β-Ga₂O₃ (C2/m), Ga monovacancy paired with an In-on-Ga substitution (V_{Ga}–In_{Ga}), charge -3, on the Ga site with 4 O at 1.84 to 1.87 Å, the Ga site with 4 O at 1.84 to 1.87 Å, the Ga site with 4 O at 1.84 to 1.87 Å and the Ga site with 6 O at 1.94 to 2.08 Å, atom: Ga with 6 O at 1.89 to 2.17 Å, part of the defect by r2SCAN ΔSCF (remark: such values missed their lab check, which had only other elements) => Ga 2p binding energy minus its site-averaged value in the defect-free lattice -1.41 eV, Ga 2p initial-state CLS vs. site-averaged Ga in the defect-free host -1.42 eV, core-hole screening component of the Ga 2p XPS chemical shift with respect to the mean over gallium sites in the defect-free crystal 0.01 eV
amorphous In-Ga-Zn oxide (In:Ga:Zn = 3:2:1), Ga atom (neighbours O at 1.85, 1.91, 1.99, 2.00 and 2.02 Å; nearest metal In at 3.04 Å; 2.62 Å from the defect) at interstitial H (charge +1; as a hydroxyl; nearest metals In at 2.6 Å, In at 2.6 Å, Ga at 2.6 Å, Ga at 2.7 Å and In at 3.0 Å) by r2SCAN ΔSCF (remark: not checked against measurements; a learned potential made the glass; without the cell's charged background, about 0.2 eV higher per unit of positive charge) => Ga 2p BE shift vs. mean Ga BE of the defect-free film 0.02 eV